DFT results

Zr2Zn2In (space group Cmmm) was studied in r2SCAN meta-GGA, where its CIELAB lightness L* equals 76, its redness (a*) equals 1, its CIELAB b* (+ yellow, − blue) equals 0.00 and its C* equals 1.